First-principles data

[ωB97X-D3(BJ)] saddle point for the gas-phase Ti(NH2)I3 + NH3 → Ti(NH2)2I2 + HI protonolysis reaction, reaction path with spin multiplicity 1: H-I distance (forming bond) = 1.76 Å, H-I Mayer bond order (forming bond) = 0.75
[ωB97X-D3(BJ)] pre-reaction complex of the gas-phase protolysis MoI4 + HCOOH → Mo(HCOO)I3 + HI, spin triplet: H-I distance (bond that the reaction forms) = 2.61 Å, H-I Mayer bond order (bond that the reaction forms) = 0.09